Calculated properties

| crystal | theory | remark | harmonic c_V at 100 K [J/g·K] | harmonic c_V at 150 K [J/g·K] | harmonic c_V at 200 K [J/g·K] | harmonic c_V at 250 K [J/g·K] | harmonic c_V at 300 K [J/g·K] | harmonic c_V at 400 K [J/g·K] |
|---|---|---|---|---|---|---|---|---|
| amorphous Si0.94Y0.06O0.83N0.76 | r²SCAN+rVV10 | a learned potential made the glass | 0.197 | 0.340 | 0.467 | 0.577 | 0.669 | 0.810 |